Simulation summary

With DFT (r2SCAN), we obtain for Zr<sub>3</sub>PdZn<sub>8</sub> in R3m a magnetic polarization J of 0.10 T and a spin polarization ratio at the Fermi level of 2 %. With DFT (r2SCAN), we obtain for Cs2NaTlF6 in Fm-3m a Pugh's ductility index (B/G) of 1.87, a longitudinal speed of sound of 3.49 km/s, a transverse wave speed c<sub>T</sub> of 1.95 km/s, an average acoustic velocity of 2.17 km/s, a T<sub>Debye</sub> of 246 K and a minimal lattice thermal conductivity (k<sub>min</sub>) of 0.59 W/(m·K). Calculations on IrPd2Ga2 in Cmmm with DFT (r2SCAN) yield a plasma energy of 5.29 eV, a r.m.s. Fermi speed of 9.99 ×10⁵ m/s, a bulk resistivity × electron mean free path of 18.0 ×10⁻¹⁶ Ω m², a minimum plasma energy ħω_p of 4.75 eV, a max. plasma freq. of 5.71 eV and a figure of merit ρλ along the optimal transport axis of 14.8 ×10⁻¹⁶ Ω m². Calculations on NaSr3IrO6 in R-3c with hybrid DFT (HSE06) yield a magnitude of the largest Ir magnetic moment within atomic spheres of 0.90 μB and a magnitude of the largest O magnetic moment within atomic spheres of 0.18 μB. With r2SCAN+rVV10, we obtain for Li<sub>2</sub>SrThCl<sub>8</sub> in P2/m a hull distance of 95 meV/atom, an E<sub>coh</sub> per atom of 4.26 eV/atom, a density ρ of 3.16 g/cm^3 and an E<sub>form</sub> (SOC) of -2.425 eV/atom. Calculations on BaVSe<sub>3</sub> in Cmc2<sub>1</sub> with r2SCAN+rVV10 yield a magnetic polarization J of 0.093 T and a spin polarization ratio at the Fermi level of 92 %. With DFT (r2SCAN), we obtain for Ca<sub>3</sub>Cd<sub>2</sub>Tl in Cmmm a calculated E<sub>g</sub> of 0.00 eV. Calculations on Ag<sub>2</sub>Au<sub>3</sub>Ga in C2/c with DFT (r2SCAN) yield an absorptive part of the interband relative permittivity at 0.5 eV of 109, an absorptive part of the interband relative permittivity at 0.75 eV of 63, an absorptive part of the interband relative permittivity at 1 eV of 36, an absorptive part of the interband relative permittivity at 1.25 eV of 24, an absorptive part of the interband relative permittivity at 1.5 eV of 17 and an absorptive part of the interband relative permittivity at 2 eV of 7.1.